Computed values

- W-doped MgZnO₂ (Pmc2₁), 6.25% W_Zn, 1.3×10²¹ cm⁻³, ordered alloy, periodic array of neutral dopants, at the undoped r2SCAN lattice, site symmetry 1, no spin-orbit coupling: HSE06 on r2SCAN geometries (remark: not checked against measurements; another form is close in energy, and other methods may prefer it) first moment of the lowest majority-spin W d conduction-band level above the VBM 5.00 eV, onset of the lowest majority-spin W d-derived states in the conduction band above the VBM 4.88 eV, maximum energy of the lowest majority-spin W d-like conduction-band resonance above E_VBM 5.09 eV, electron filling of the lowest-lying majority-spin tungsten d level within the conduction band 0.0 %, fraction on W of the lowest W d level in the majority-spin conduction band 60 %